DFT results

| compound | symmetry | functional | result |
|---|---|---|---|
| monoclinic LiP$_{2}$ | C2/m, monoclinic | r2SCAN | theoretical density 2.01 g cm⁻³; decomposition energy ΔE$_{d}$ (compound minus competing phases) 60 meV/atom; atomization energy per atom 3.20 eV atom⁻¹ |
| LaRh2B2 | I4/mmm | r2SCAN | theoretical density 7.93 g cm⁻³; atomization energy per atom 6.16 eV atom⁻¹; density of states at the Fermi energy 0.30 per eV per atom |
| tetragonal SrLaN$_{3}$ | P4/mmm, tetragonal | r2SCAN | theoretical density 5.22 g cm⁻³; atomization energy per atom 4.90 eV atom⁻¹; density of states at the Fermi energy 0.304 per eV per atom |
| trigonal SnAsI | P3m1, trigonal | r²SCAN+rVV10 | theoretical density 5.20 g cm⁻³; decomposition energy ΔE$_{d}$ (compound minus competing phases) 109 meV/atom; atomization energy per atom 2.85 eV atom⁻¹ |
| BaAg2P4 | Fddd | r²SCAN+rVV10 | theoretical density 5.25 g cm⁻³; atomization energy per atom 3.71 eV atom⁻¹; density of states at the Fermi energy 0.081 per eV per atom |
| orthorhombic SrCuH | Cmcm, orthorhombic | r2SCAN | theoretical density 4.26 g cm⁻³; decomposition energy ΔE$_{d}$ (compound minus competing phases) 136 meV/atom; atomization energy per atom 2.90 eV atom⁻¹; density of states at the Fermi energy 0.24 per eV per atom |
| ScFeC2 | P4/nmm | PBEsol | theoretical density 5.23 g cm⁻³; density of states at the Fermi energy 0.45 per eV per atom |
| Bi2MgHfO6 | P21/c | r2SCAN | theoretical density 9.21 g cm⁻³; atomization energy per atom 5.30 eV atom⁻¹ |
| tetragonal ScV$_{2}$Ga$_{4}$ | I4/mmm, tetragonal | r2SCAN | theoretical density 6.60 g cm⁻³ |
| hexagonal Ti$_{2}$ReB$_{6}$ | P$\bar{6}$m2, hexagonal | r2SCAN | theoretical density 6.99 g cm⁻³; decomposition energy ΔE$_{d}$ (compound minus competing phases) 246 meV/atom; atomization energy per atom 6.66 eV atom⁻¹; density of states at the Fermi energy 0.20 per eV per atom |
| monoclinic ZrGeTe$_{3}$Se | P2$_{1}$/m, monoclinic | r2SCAN | theoretical density 5.46 g cm⁻³; decomposition energy ΔE$_{d}$ (compound minus competing phases) 26 meV/atom; atomization energy per atom 3.83 eV atom⁻¹ |
| KAu4In4 | I4/m | r²SCAN+rVV10 | theoretical density 9.27 g cm⁻³; decomposition energy ΔE$_{d}$ (compound minus competing phases) 57 meV/atom; atomization energy per atom 3.21 eV atom⁻¹; density of states at the Fermi energy 0.19 per eV per atom |